Simulation summary

- molybdenum disilicide (I4/mmm, no. 139), Rh diffusing by the vacancy mechanism, starting from Rh on Si's site and a vacancy of Si, whose lowest pair has Rh moved to Mo's site: DFT (r2SCAN) net atomic charge of Rh from Bader analysis, lowest-energy state -1.05 e, μ(Rh) in the lowest-energy state 0 Bohr magnetons, defect relaxation volume in the ground state -0.8 Å³, nearest rhodium-silicon separation in the lowest-energy state 2.40 Å, nearest rhodium-molybdenum separation in the lowest-energy state 2.62 Å